Calculated properties

InAuAgY₃ (I4/mmm); optB86b-vdW (remark: doubtful: it includes the strain energy of another functional's geometry); mixing energy relative to Y₃Ag₂In and Y₃Au₂In in the P4/mmm structure -3.136 meV atom⁻¹